DFT results

Task: estimate the vdW-DF2 result for CeRhAs (Pnma).
Answer: spin moment of Ce 0.65 μB

Task: estimate the BLYP result for skutterudite CeOs$_{4}$P$_{12}$.
Answer: spin moment of Ce 0.00 μB

Q: What does r2SCAN+D4 give for intermetallic CeCoIn$_{5}$ (P4/mmm)?
A: The spin moment of Ce is 0.97 μB and the spin moment of Co is 1.00 μB.

Task: estimate the optB86b-vdW result for intermetallic CeSn$_{3}$ (Pm$\bar{3}$m).
Answer: spin moment of Ce 0.70 μB

Task: estimate the vdW-DF-cx result for cerium hexaboride (Pm$\bar{3}$m).
Answer: spin moment of Ce 0.67 μB
As measured, it has an ordered moment of 0.7 μB (CaB6 type, for Ce, 1.3 K).

Task: estimate the BEEF-vdW result for CeCu2Si2 (I4/mmm).
Answer: spin moment of Ce 0.75 μB
Experiment gives it an ordered moment of 0.1 μB (for Ce, spin-density wave, stoichiometric, approximate, neutron scattering).

Q: What does revPBE+D3 give for monoclinic cerium phosphate?
A: The spin moment of Ce is 0.94 μB.

Q: What does BLYP give for B8 Ce15 N25 (R$\bar{3}$c)?
A: The spin moment of Ce is 0.56 μB.

Q: What does vdW-DF2 give for intermetallic Ce$_{3}$Al (P6$_{3}$/mmc)?
A: The spin moment of Ce is 0.97 μB.

Q: What does r2SCAN+D4 give for cerium tetraboride (P4/mbm)?
A: The spin moment of Ce is 0.15 μB.

Task: estimate the DFT (PBE) result for CeS (Fm-3m).
Answer: spin moment of Ce 0.51 μB
In the lab, it shows an ordered moment of 0.57 μB (cubic, for Ce, 4.2 K).

Q: What does revPBE give for CeRu4P12 (Im-3)?
A: The spin moment of Ce is 0.00 μB.